First-principles data

Pb₅Se₄Te (C2/m), (100) surface, 12.6 Å film | PBEsol | avg. NN distance r_NN: 2.890 angstrom | film thickness (nucleus to nucleus): 11.18 angstrom | minimum atomic pair distance r_min: 2.802 angstrom
zinc-blende cuprous chloride (F4̄3m), (110) surface, 7.5 Å film | PBEsol | avg. NN distance r_NN: 2.228 angstrom | film thickness (nucleus to nucleus): 6.110 angstrom | minimum atomic pair distance r_min: 2.219 angstrom
Sn₃NiO₄, nanosheet | PBE | avg. NN distance r_NN: 2.024 angstrom | out-of-plane distance between the outermost atoms: 2.467 angstrom | lattice constant a: 5.347 angstrom | Sn–neighbour distance averaged over the 4 closest atoms: 2.261 angstrom | Ni–neighbour distance averaged over the 4 closest atoms: 1.882 angstrom
ZnLi (Pm3̄m), (110) surface, 8.6 Å film | PBEsol | avg. NN distance r_NN: 2.614 angstrom | film thickness (nucleus to nucleus): 7.736 angstrom | minimum atomic pair distance r_min: 2.554 angstrom
iron monoaluminide (Pm3̄m), (110) surface, 10.2 Å film | PBE | avg. NN distance r_NN: 2.481 angstrom | film thickness (nucleus to nucleus): 8.739 angstrom | minimum atomic pair distance r_min: 2.416 angstrom
vaesite (nickel disulfide), (110) surface, 7.8 Å film | PBEsol | avg. NN distance r_NN: 2.124 angstrom | film thickness (nucleus to nucleus): 7.626 angstrom | minimum atomic pair distance r_min: 2.040 angstrom
B1 barium monoxide, (110) surface, 7.8 Å film | PBEsol (remark: doubtful) | avg. NN distance r_NN: 2.495 angstrom
SnZnTe₃ (R3m), (112̄0) surface, 6.3 Å film | PBEsol | avg. NN distance r_NN: 2.688 angstrom | film thickness (nucleus to nucleus): 4.988 angstrom | minimum atomic pair distance r_min: 2.471 angstrom
TiHfGe₂Si₂ (C2), (100) surface, 4.4 Å film | PBE | avg. NN distance r_NN: 2.548 angstrom | film thickness (nucleus to nucleus): 3.023 angstrom | minimum atomic pair distance r_min: 2.493 angstrom
SnSc₂O₅ (Cmcm), (001) surface, 5.2 Å film | PBEsol | avg. NN distance r_NN: 1.946 angstrom | film thickness (nucleus to nucleus): 3.412 angstrom | minimum atomic pair distance r_min: 1.847 angstrom
CuPt-ordered In₂AsSb (R3m), (112̄0) surface, 8.9 Å film | PBEsol | avg. NN distance r_NN: 2.673 angstrom | film thickness (nucleus to nucleus): 7.655 angstrom | minimum atomic pair distance r_min: 2.621 angstrom
AlGaScN₃ (Imm2), (010) surface, 6.6 Å film | PBE | avg. NN distance r_NN: 2.088 angstrom | film thickness (nucleus to nucleus): 4.447 angstrom | minimum atomic pair distance r_min: 2.042 angstrom
hexagonal SnTi₃, (0001) surface, 7.1 Å film | PBE | avg. NN distance r_NN: 2.869 angstrom | film thickness (nucleus to nucleus): 5.277 angstrom | minimum atomic pair distance r_min: 2.847 angstrom
Ni3Pd (Pmmn), (100) surface, 8.4 Å film | PBE | avg. NN distance r_NN: 2.513 angstrom | film thickness (nucleus to nucleus): 6.447 angstrom | minimum atomic pair distance r_min: 2.489 angstrom
platinum ditelluride, slab cut parallel to the (101̄0) plane, about 10 Å thick, with Se for the outermost Te | PBE | avg. NN distance r_NN: 2.628 angstrom | out-of-plane distance between the outermost atoms: 8.658 angstrom | separation between a replacement atom and the closest atom in the rest of the thin film: 2.574 angstrom
Zn₂BeS₂Te (Imm2), (010) surface, 5.9 Å film | r2SCAN | avg. NN distance r_NN: 2.275 angstrom | film thickness (nucleus to nucleus): 4.401 angstrom | minimum atomic pair distance r_min: 2.129 angstrom
AlGa₂As₂Sb (I4̄m2), (100) surface, 4.2 Å film | PBE | avg. NN distance r_NN: 2.473 angstrom | film thickness (nucleus to nucleus): 3.193 angstrom | minimum atomic pair distance r_min: 2.421 angstrom
BiTlCl₄ (Cmmm), (010) surface, 15.2 Å film | PBEsol | avg. NN distance r_NN: 2.761 angstrom | film thickness (nucleus to nucleus): 13.68 angstrom | minimum atomic pair distance r_min: 2.647 angstrom
ferroelectric LiNbO3 (R3c), (11-20) surface, 5.2 Å film | PBE | avg. NN distance r_NN: 1.859 angstrom | film thickness (nucleus to nucleus): 4.871 angstrom | minimum atomic pair distance r_min: 1.792 angstrom
cadmium selenide, slab cut parallel to the (101̄0) plane, about 15 Å thick, with S for the outermost Se | PBEsol | avg. NN distance r_NN: 2.561 angstrom | out-of-plane distance between the outermost atoms: 12.49 angstrom | separation between a replacement atom and the closest atom in the rest of the thin film: 2.415 angstrom
alpha-cristobalite silicon dioxide, (001) surface, 7.0 Å film | PBEsol | avg. NN distance r_NN: 1.584 angstrom | film thickness (nucleus to nucleus): 6.076 angstrom | minimum atomic pair distance r_min: 1.520 angstrom
SnGe₂N₄ (P2₁/m), (010) surface, 8.1 Å film | PBE | avg. NN distance r_NN: 1.864 angstrom | film thickness (nucleus to nucleus): 7.111 angstrom | minimum atomic pair distance r_min: 1.759 angstrom
TiHf₃C₄ (R3̄m), (112̄0) surface, 6.4 Å film | LDA | avg. NN distance r_NN: 2.091 angstrom | film thickness (nucleus to nucleus): 4.660 angstrom | minimum atomic pair distance r_min: 2.009 angstrom
aluminum monoselenide (C2/m), nanosheet, 2 layers | r2SCAN+D3(BJ) | avg. NN distance r_NN: 2.448 angstrom | out-of-plane distance between the outermost atoms: 8.840 angstrom | mean interlayer d-spacing: 5.670 angstrom
MnVN (I4₁md), (110) surface, 4.2 Å film | PBE (remark: doubtful) | avg. NN distance r_NN: 1.840 angstrom | film thickness (nucleus to nucleus): 2.919 angstrom | minimum atomic pair distance r_min: 1.801 angstrom
antifluorite sodium selenide (Fm3̄m), (110) surface, 19.4 Å film | PBE | avg. NN distance r_NN: 2.926 angstrom | film thickness (nucleus to nucleus): 16.84 angstrom | minimum atomic pair distance r_min: 2.876 angstrom
NbTa₂C₃ (I4/mmm), (001) surface, 13.4 Å film | PBEsol | avg. NN distance r_NN: 2.168 angstrom | film thickness (nucleus to nucleus): 11.27 angstrom | minimum atomic pair distance r_min: 2.064 angstrom
niobium oxide phosphate (P4/nmm), (100) surface, 6.5 Å film | PBEsol | avg. NN distance r_NN: 1.615 angstrom | film thickness (nucleus to nucleus): 6.145 angstrom | minimum atomic pair distance r_min: 1.461 angstrom
BiAgS (Pnma), (010) surface, 4.4 Å film | PBE | avg. NN distance r_NN: 2.458 angstrom | film thickness (nucleus to nucleus): 3.209 angstrom | minimum atomic pair distance r_min: 2.371 angstrom
Ge3C (P3m1), (11-20) surface, 7.2 Å film | LDA | avg. NN distance r_NN: 2.107 angstrom | film thickness (nucleus to nucleus): 6.985 angstrom | minimum atomic pair distance r_min: 1.862 angstrom
MoWS₃Te (Pm), nanosheet, 1 layer | r2SCAN+D3(BJ) | avg. NN distance r_NN: 2.448 angstrom | out-of-plane distance between the outermost atoms: 3.485 angstrom | lattice constant a: 3.266 angstrom | unit-cell edge length b: 5.611 angstrom
chalcopyrite zinc silicon arsenide, (110) surface, 7.9 Å film | PBEsol | avg. NN distance r_NN: 2.356 angstrom | film thickness (nucleus to nucleus): 6.757 angstrom | minimum atomic pair distance r_min: 2.272 angstrom